Hf2MnFe (Fm-3m) by DFT-r2SCAN (remark: metallic, and in good metals electrons carry most of the heat) => Pugh's ratio B/G 2.38, longitudinal sound velocity v_L 3.57 km/s, transverse speed of sound 1.86 km/s, average elastic wave velocity v_m 2.08 km/s, Debye temperature 240 K, minimum phonon thermal conductivity 0.61 W m⁻¹ K⁻¹
NaInHfCl₆ (No. 163) by r²SCAN+rVV10 => theoretical lowest direct bandgap including spin-orbit interaction 2.88 eV
Sr₄Pt₃Au (No. 25) by DFT-r2SCAN => CIE L* 71, CIE 1976 a* coordinate 0.00, b* value -3, CIELAB chroma C* 3
Sc₃GaTe₂ (No. 12) by DFT-r2SCAN => theoretical E_gap 0.0 eV
PdCrTiO₆ (No. 102) by DFT-r2SCAN => theoretical E_gap 0.3 eV
C₁₆H₁₁N₃O₂ (No. 2) by r²SCAN+rVV10 shifted to the HSE06 gap => n(589 nm) at 18° from the a axis 1.61, refractive index at 589 nm for light polarized at 23° to b 2.03, n(589 nm) at 12° from c 2.48
CaNiAl₃ (No. 11) by DFT-r2SCAN => formation energy from the elements -0.5 eV per atom
K₃Zn₂PdF₉ (No. 164) by DFT-r2SCAN => T_CW -79 K
YScGe2 (Amm2) by DFT-r2SCAN => incompressibility 90 GPa
TlPbVBr₆ (No. 149) by r²SCAN+U+rVV10 => size of the spin moment per vanadium atom with spin-orbit interaction included 1.87 Bohr magnetons, net spin moment with SOC 2.00 μB per formula unit
CdSbO₂I (No. 11) by DFT-r2SCAN => mean Bader charge on cadmium atoms 1.20 e, mean Bader charge on antimony atoms 1.89 e, mean Bader charge on oxygen atoms -1.28 e, mean Bader charge on iodine atoms -0.53 e
YPd₂ (No. 191) by DFT-r2SCAN => electronic DOS at the Fermi energy 0.48 per eV per atom
C₂₂H₁₆N₂O₁₄ (No. 2) by r²SCAN+rVV10 => effective mass of electrons 39.00 m_0
TlAg₂RuBr₈ (No. 10) by r²SCAN+rVV10 => absolute value of the nuclear quadrupole coupling constant of ruthenium 48.7 MHz, frequency of the uppermost Ru NQR line 14.6 MHz
CaIr4Ga6 (I-42m) by DFT-r2SCAN => product of resistivity and electron mean free path along the least favourable axis 28.9 ×10⁻¹⁶ Ω m²
KSbSeS (No. 2) by r²SCAN+SOC => magnitude of the valence-band spin splitting 0.00 meV, coefficient α of the SOC-induced valence-band spin splitting 0.00 eV Å, SOC-induced conduction-band spin splitting 0.00 meV, conduction band spin splitting parameter α_c 0.00 eV Å